1. rhombohedral MoO2V (R-3m, #166): HSE06 hybrid DFT energy of formation -1.43 eV per atom
2. trigonal ordered Si0.5Sn0.5 (P3m1, #156): GGA-PBEsol energy of formation 0.14 eV per atom